Computed values

ωB97M-V/SMD//B3LYP-D4 with no outer waters run on [Hf(CH3O3S)(OH)3(H2O)2]⁰(aq), distorted octahedral, singlet, ligand bound by 1 sulfuryl O; ligand, in any protonation state: methanesulfonate finished: highest occupied orbital eigenvalue εH = -10.797 eV, LUMO energy (may be a diffuse state) = 0.627 eV, ΔE_solv (continuum model) = -159.1 kJ/mol, total dipole moment = 7.38 D
vdW-DF2 run on Ti(NMe2)4 adsorbed on Mo(110), with half a layer of O in threefold hollows (2×1), molecular adsorption, coverage 0.89 nm⁻² (remark: not checked against measurements; at best metastable, as a reacted form is lower in r2SCAN+rVV10) finished: E_ads (negative for stable adsorption) = -1.12 eV
RPBE+D4 run on interstitial N at the coincidence interface of Al3Sc(111) with two sheets of graphene, 0.87 nm² per solute atom, 3:16 coincidence of surface unit cells, 30° in-plane rotation, strain in graphene of 1.8% and 1.8% (remark: the same calculation in r2SCAN missed its lab check; an idealized interface, with no sites tried inside the graphene) finished: W_sep(with solute) − W_sep(clean) per solute atom (Rice-Wang, solute on the graphene fracture surface) = 5.51 eV
r2SCAN+rVV10//rev-vdW-DF2 run on CH2CHC(O)CHCCHC* + O* → CHCHC(O)CHCCHC* + OH* on Ni(111) (remark: not checked against measurements) finished: reaction energy relative to isolated adsorbed species, without coadsorbate interactions = 0.12 eV
HSE06 on r2SCAN geometries run on silicon (Si) (Fd-3m), 90-degree Shockley partial, Burgers vector 1/6⟨112⟩, line along ⟨110⟩, glide plane (111), core structure: glide set, with the single-period reconstruction, dipole array with cores 19 Å apart (remark: not checked against measurements) finished: E_core + Eel + ESF per unit length of dislocation = 0.600 eV/Å
transition-state theory on HSE06-D3(BJ)//r2SCAN+rVV10 run on amorphous Si3N4, surface groups: 4.3 NH2/nm² + 4.3 NH/nm², reaction BuCCH → C6H10* (in which the surface's Si-N bond parts; BuCCH = 1-hexyne), 1.16 nm² supercell, gas pressure 10 Pa (remark: r2SCAN+rVV10 missed its lab check on sticking probabilities; its edge-sharing tetrahedra may be unusually reactive; one patch of a glass that a learned potential made; the slab has a lower form; with estimated vibrations) finished: log10 k_fwd (k_fwd in s⁻¹, adsorbed reactant) at 250 °C = -9.4
rev-vdW-DF2 run on reaction Ru(cymene)(chd)(g) + 21 H2(g) → Ru(s) + 16 CH4(g), chd: 1,3-cyclohexadiene, cymene: p-cymene (remark: this method missed its lab check, putting depositions too far uphill) finished: reaction energy without zero-point or thermal corrections = -15.88 eV, reaction free energy ΔG(T = 200 °C, pi = 1 bar for each gas) = -10.60 eV, reaction free energy ΔG(T = 300 °C, pi = 1 bar for each gas) = -10.12 eV, reaction free energy ΔG(T = 400 °C, pi = 1 bar for each gas) = -9.57 eV
ωB97M-V/C-PCM//B3LYP-D4 run on the aqueous cleavage of the Si-O bond of Si(OSiH3)2F-OSiH3 (a cluster model of SiO2) by acid hydrolysis with H3O⁺, 3 further explicit waters, etchant at 1 mol/L, associative path (remark: this method missed its lab check; the change with temperature is unreliable; probably too high, as the hydronium must stay beside the bond) finished: log10 of the per-bond transition state theory rate in s⁻¹ at 80 °C in 1 M etchant = -4.8, log10 of the per-bond transition state theory rate in s⁻¹ at 160 °C in 1 M etchant = -3.4